Computed values

crystal & method & remark & ZPE-uncorrected reaction energy (electronic energies only) [eV] & Δ$_{r}$G at 200 °C, p$_{i}$ = 1 bar for every gas [eV] & Δ$_{r}$G at 300 °C, p$_{i}$ = 1 bar for every gas [eV] & Δ$_{r}$G at 400 °C, p$_{i}$ = 1 bar for every gas [eV] \\
\hline
the reaction 3 MoO2Br2(g) + 5 Si2Cl6(g) + 15 H2(g) → Mo3Si(s) + 3 SiBr2(g) + 6 SiO(g) + 30 HCl(g) & RPBE//rev-vdW-DF2 & this method missed its lab check, putting depositions too far uphill & 29.18 & 16.78 & 14.30 & 11.85 \\
reaction Ru(MeCp)2(g) + 12 (CH3)2NNH2(g) → Ru(s) + 12 CH3NCH2(g) + 12 HCN(g) + 19 H2(g) & optB88-vdW//rev-vdW-DF2 & this method missed its lab check, putting depositions too far uphill & 20.34 & -6.28 & -10.65 & -15.09 \\
the reaction 5 MoO2Br2(g) + 8 SiCl4(g) + 21 H2(g) → Mo5Si3(s) + 5 SiBr2Cl2(g) + 22 HCl(g) + 10 H2O(g) & r2SCAN+rVV10//rev-vdW-DF2 & this method missed its lab check, putting depositions too far uphill & 8.98 & 7.30 & 6.55 & 5.85 \\
deposition of one formula unit of solid Ir$_{2}$Al$_{9}$ from the gaseous precursors 2 IrF$_{6}$ + 15 AlH(CH$_{3}$)$_{2}$ with 6 Al(CH$_{3}$)F$_{2}$ + 9 CH$_{3}$ + 15 CH$_{4}$ as gaseous by-products & RPBE//rev-vdW-DF2 & this method missed its lab check, putting depositions too far uphill & -34.72 & -39.43 & -40.58 & -41.67 \\